Simulation summary

According to HSE06 hybrid DFT, the (F(O)–N(i)) defect complex in monoclinic HfO2 (space group P21/c) (charge +1, spin 1/2, on the O site with 3 Hf at a mean 2.08 Å, about C1 symmetry, nucleus: O with 4 Hf at 2.13 to 2.27 Å, 2.77 Å from the atom with the most spin) (remark: this charge is never the stable one) has a site-projected net spin of p character (PAW sphere) of 0.021 electrons.

At the HSE06 hybrid DFT level, the (N(O)–F(i)) defect complex in α-quartz SiO2 (charge +1, spin 1/2, about C1 symmetry, nucleus: O with 2 Si at 1.58 to 1.64 Å, 2.63 Å from the atom with the most spin) shows a site-projected net spin of p character (PAW sphere) of 0.018 electrons.

At the HSE06 hybrid DFT level, a V(Si) center in β-Si3N4 (charge -3, spin 1/2, about Cs symmetry, nucleus: N with 2 Si at 1.62 Å, 3.04 Å from the atom with the most spin, mean of 2 alike) shows a site-projected net spin of p character (PAW sphere) of 0.014 electrons.

According to HSE06 hybrid DFT, the (Ge(Al)–V(O)) defect complex in alpha-Al2O3 (charge 0, spin 1/2, about C1 symmetry, nucleus: O with 4 Al at 1.85 to 1.97 Å, 3.91 Å from the atom with the most spin) has a site-projected net spin of p character (PAW sphere) of 0.023 electrons.

At the HSE06 hybrid DFT level, a F(i) center in InGaZnO4 (space group P2/m) (Ga and Zn ordered in rows, charge +2, spin 3/2, about Cs symmetry, nucleus: O with 1 Ga at 1.90 Å and 2 Zn at 1.98 to 2.02 Å, 6.61 Å from the atom with the most spin, mean of 2 alike) shows a site-projected net spin of p character (PAW sphere) of 0.303 electrons.